DFT results

With r²SCAN, we obtain for γ-TiAl in P4/mmm, No. 123 a bulk modulus of 115 GPa. In the lab, TiAl (γ, P4/mmm) shows a bulk modulus of 110 GPa (298 K). Calculations on the (112) surface of Sc$_3$TaH$_8$ in I4/mmm, No. 139 with r²SCAN yield a work function of 3.25 eV. Calculations on BaRu$_6$Rh$_6$Si$_6$ in R-3m, No. 166 (spin polarization neglected) with r²SCAN yield a shear modulus of 67.2 GPa and a Young's modulus of 178 GPa. Calculations on MgSb2Se4 in Cmc21 with r²SCAN+rVV10 yield a density of 5.14 g/cm³, an energy above competing phases of -2 meV/atom and a cohesive energy of 3.23 eV/atom. With r²SCAN, we obtain for the (11-22) surface of Rb$_2$Te in P6$_3$/mmc, No. 194 (remark: perhaps lowered by a distortion) a surface energy of 0.22 J/m2. Calculations on GaPO4 in C2221 with AFQMC on cohesion (with the RPA's size correction) yield a cohesive energy by AFQMC of 5.22 eV per atom and a share of the cohesive energy that comes from correlation of 36 %. Calculations on the (110) surface of half-Heusler ZrCoSb (spin polarization neglected) with r²SCAN yield an ionization potential of 4.03 eV. With r²SCAN, we obtain for ScAl$_2$F$_9$ in P-3m1, No. 164 a shear modulus of 64 GPa and a Young's modulus of 163 GPa. With r²SCAN, we obtain for Gd3YO6 in R-3 a shear modulus of 59 GPa and a Young's modulus of 155 GPa. Calculations on Mn2Sn3O8 in C2/m with r²SCAN yield a magnetic moment of 0.00 μB/atom. Calculations on Sc$_2$TiO$_5$ in Cmc2$_1$, No. 36 with an optimally tuned hybrid (PBE-based) yield a theoretical excess of the least direct gap over the band gap, by the optimally tuned hybrid of 0.04 eV, a tuned share of exact exchange at short range of 25.0 % and a spread of the Wannier function that it's tuned on of 1.09 Å². With r²SCAN+DMFT at 600 K with J = 1 eV and a fixed double counting, we obtain for ScZrFe$_4$ in F-43m, No. 216 (j: 1.0, double counting: fixed, bands: r2scan, kelvin: 600) a magnetic ions' share of the states at the poorer edge of the gap by DMFT, taken as 0 if there is no gap or a wide band sets it of 0.00 %.